First-principles data

[HSE06] Mg1 Rh2 Zn2, film, in (100) orientation,, about 14 Å thick (on the ordered crystal's own axes), with Cd for the outermost Zn: mean density of states in a window of roughly ±0.2 eV centred on EF = 0.283 states/eV per atom
[HSE06] trigonal Al2 Cu1 Ru3(10-10) (P-3m1), 3.6 Å film: mean density of states in a window of roughly ±0.2 eV centred on EF = 0.558 states/eV per atom